Simulation summary

ωB97X-D3(BJ) gives the reactant complex of the gas-phase oxidative addition RhCl(PF3) + HBr → RhHBrCl(PF3) (triplet) a d(Br–H) for the bond broken by the reaction of 1.45 Å, a Mayer bond order of the reaction's scissile Br–H bond of 0.87, a Rh–Br distance (bond formed in the reaction) of 2.73 Å, a Mayer bond order of the Rh–Br bond formed in the reaction of 0.37, a Rh–H distance (bond formed in the reaction) of 2.69 Å and a Mayer bond order of the Rh–H bond formed in the reaction of 0.00. harmonic transition-state theory on r2SCAN+rVV10//rev-vdW-DF2 gives HCHO* → CH₂* + O* on EtCp-precovered Rh(111) (1.9 EtCp/nm²) (A = 1.57 nm²) (remark: the same calculation in rev-vdW-DF2 missed its lab check on clean surfaces' barriers; any barrier to entering the layer is left out; the slab's lower magnetic state isn't used) a log10 of the reactive uptake coefficient at 300 °C, excluding site blocking by the layer of -2.9.